Calculated properties

crystal & space group & method & calculated band-gap energy [eV] \\
\hline
Ti6CuTeSe & P-6 & r²SCAN & 0.00 \\